Computed values

[r2SCAN+rVV10] orthorhombic ZnSiN2: mean atomic volume = 10.2 A^3/atom